Relaxed structures from a DFT study of the gas-phase oxidative addition Pt(CH3)2(CO)2 + HBr → PtH(CH3)2Br(CO)2

They can include metastable forms and fragments. Learned potentials proposed many of the starting structures.

A free molecule (1 Br, 4 C, 7 H, 2 O and 1 Pt atoms, singlet), relaxed in ωB97X-D3(BJ):
15
pbc="F F F"
Pt -0.01 0.445 -0.227
Br 1.844 0.98 1.446
C 0.809 -1.43 -0.59
H 1.155 -1.817 0.376
H 0.066 -2.115 -1.021
H 1.672 -1.367 -1.267
C -1.148 -0.559 1.192
H -1.386 -1.573 0.847
H -2.091 -0.036 1.405
H -0.546 -0.612 2.109
C -0.914 2.177 0.334
O -1.429 3.098 0.729
C 1.197 1.219 -1.669
O 1.923 1.576 -2.453
H -1.143 0.015 -1.209
